Simulation summary

Formula & Space group & Theory & Result \\
\hline
Cu2GeSeS2 & Imm2 & r2SCAN & N(E$_F$) 0.015 per eV per atom \\
triclinic C$_{13}$H$_{15}$ClO & P$\bar{1}$ & r2SCAN+rVV10 & mean Bader atomic volume of carbon 9.9 Å3; mean Bader atomic volume of hydrogen 6.5 Å3; mean Bader atomic volume of oxygen 17.7 Å3; mean Bader atomic volume of chlorine 29.4 Å3 \\
tetragonal Ta$_5$Nb$_3$ & P4/mmm & r2SCAN & computed E$_g$^SOC 0.00 eV \\
orthorhombic Rb$_3$ScSb$_2$ & Ibam & r2SCAN+rVV10 & formation energy per atom -0.76 eV atom⁻¹ \\
triclinic C$_{10}$H$_8$N$_{14}$Zn & P$\bar{1}$ & r2SCAN+rVV10 shifted to the HSE06 gap & direct absorption edge (α = 1 μm⁻¹) 3.91 eV; computed energy difference ΔE (absorption onset minus band gap) 0.21 eV; direct absorption edge (α = 10 μm⁻¹) 4.84 eV; direct absorption coefficient at 589 nm 0.00 per μm; theoretical maximum power conversion efficiency of a 0.5 μm thick solar cell from direct absorption 0.2 % \\
KMo2(P2O7)2 & P-1 & r2SCAN+U & hole effective mass along a 2.8 m_e; m*$_h$ (13° off [011]) 49 m_e \\
tetragonal Ca$_2$Ag$_3$AuAl$_4$ & P$\bar{4}$m2 & r2SCAN & imaginary part of the interband dielectric function at 3 eV 5.0; imaginary part of the interband dielectric function at 5 eV 4.8 \\
AuPd2Te6 & No. 162 & r2SCAN+rVV10 & volume 24.9 Å3/atom \\